DFT results

When rhombohedral HfMgO3 (space group R3c) is calculated with a fit to the RPA's screening (on r2SCAN's bands), the reciprocal screening length is 1.45 Å⁻¹.

We ran a fit to the RPA's screening (on r2SCAN's bands) on AlCl3 (space group Cmcm) and found that its reciprocal screening length is 1.26 Å⁻¹.

When ZrSnO4 (space group P2/c) is calculated with a fit to the RPA's screening (on r2SCAN's bands), the reciprocal screening length is 1.44 Å⁻¹.

When K2S2O6 (space group P321) is calculated with a fit to the RPA's screening (on r2SCAN's bands), the reciprocal screening length is 1.35 Å⁻¹.